DFT results

VAg2K3Cl9 in No. 164
functional: r²SCAN+U+rVV10
Ag magnetic moment: 0.21 μB
V magnetic moment: 1.78 μB

Al4Zn3Sr in No. 123
functional: r²SCAN
Sr 4d PDOS at EF (states/eV/Sr atom): 0.35
Zn 3d PDOS at EF (states/eV/Zn atom): 0.010
Al 3p PDOS at EF (states/eV/Al atom): 0.27

MnKRbO4 in No. 62
functional: r²SCAN+U shifted to the HSE06 gap
refractive index along the a axis at 589 nm: 2.05
refractive index n along [010] at λ = 589 nm: 1.99
n (E ∥ c, λ = 589 nm): 2.01

Zr2Pt3CuSi4 in P-4m2
functional: r²SCAN
average interband ε₂ between 800 and 2500 nm: 28

MnLa2RaS5 in No. 140
functional: r²SCAN+rVV10
spacing between the uppermost valence band and the next one of like spin: 0.00 eV

C4H14N2O6S2Zn in C2/c
functional: r²SCAN+rVV10
average net Bader charge per N atom: -1.19 e
average net Bader charge per H atom: 0.24 e
average net Bader charge per Zn atom: 1.38 e
average net Bader charge per C atom: 0.17 e
average net Bader charge per O atom: -1.37 e
average net Bader charge per S atom: 2.60 e

Pt2Ni in No. 63
functional: r²SCAN
Ni 3d PDOS at EF (states/eV/Ni atom): 1.28
Pt 5d PDOS at EF (states/eV/Pt atom): 0.70

Sr4Mg3Ga in P4/mmm
functional: r²SCAN
Sr 4d PDOS at EF (states/eV/Sr atom): 0.86
Ga 4s PDOS at EF (states/eV/Ga atom): 0.036
Ga 4p PDOS at EF (states/eV/Ga atom): 0.75

AlCs2BS4 in No. 70
functional: r²SCAN+rVV10
Al NQCC (absolute value): 3.64 MHz
highest zero-field quadrupole resonance frequency of the Al nuclei: 1.09 MHz
Vzz(B): 0.095 ×10²¹ V/m²
quadrupole asymmetry parameter for boron: 0.57
B NQCC (absolute value): 0.094 MHz
highest zero-field quadrupole resonance frequency of the B nuclei: 0.049 MHz

Bi2BaAs2 in No. 166
functional: r²SCAN+rVV10
arsenic 4s occupation number per atom: 1.8
DOS-weighted average of E − EF over occupied As 4s states: -10.77 eV
arsenic 4p occupation number per atom: 4.0
DOS-weighted average of E − EF over occupied As 4p states: -2.86 eV

AlMo2V5 in No. 139
functional: r²SCAN
imaginary part of the interband dielectric function at 0.5 eV: 63
imaginary part of the interband dielectric function at 0.75 eV: 66
imaginary part of the interband dielectric function at 1 eV: 71
imaginary part of the interband dielectric function at 1.25 eV: 44
imaginary part of the interband dielectric function at 1.5 eV: 37
imaginary part of the interband dielectric function at 2 eV: 23

AlZn17Ca in No. 160
functional: r²SCAN
average net Bader charge per Ca atom: 1.32 e
average net Bader charge per Zn atom: -0.11 e
average net Bader charge per Al atom: 0.54 e

BeHgRbF6 in No. 5
functional: r²SCAN
distance to the convex hull: 49 meV per atom
cohesive energy: 3.55 eV atom⁻¹
theoretical density: 4.66 g/cc
heat of formation with spin-orbit effects included: -2.409 eV atom⁻¹

PtNi2Ge in No. 140
functional: r²SCAN
nearest-neighbour Ni–Ge distance: 2.41 Å
nearest-neighbour Pt–Ge distance: 2.60 Å

ZnCu8Ge2 in No. 71
functional: r²SCAN
reflectance at a wavelength of 450 nm: 47 %
reflectance at a wavelength of 550 nm: 61 %
reflectance at a wavelength of 633 nm: 78 %
reflectance at a wavelength of 650 nm: 80 %

RhNiSr2O6 in No. 225
functional: r²SCAN+U
mean Bader basin volume V_Bader of Sr: 15.7 Å^3
mean Bader basin volume V_Bader of Ni: 7.8 Å^3
mean Bader basin volume V_Bader of Rh: 9.2 Å^3
mean Bader basin volume V_Bader of O: 11.9 Å^3